FeCo4Al in C2/m, No. 12, compare: mixture
functional: BEEF-vdW against the same mixture relaxed again
reaction energy for formation from competing phases with the BEEF-vdW functional: 85 meV/atom

PdAl2 in Fm-3m
functional: the RPA on a second structure type (on r²SCAN's orbitals)
relative energy of the rutile phase in the random-phase approximation: 321 meV/atom
magnitude of the RPA total-energy difference relative to the rutile phase: 321 meV/atom

PtCrO4 in I41md, No. 109
functional: r²SCAN+U
net spin moment: 0.33 μB/atom

Sr2ZnS3 in Pnma, No. 62
functional: r²SCAN+rVV10
modulus of rigidity: 33 GPa
E: 83 GPa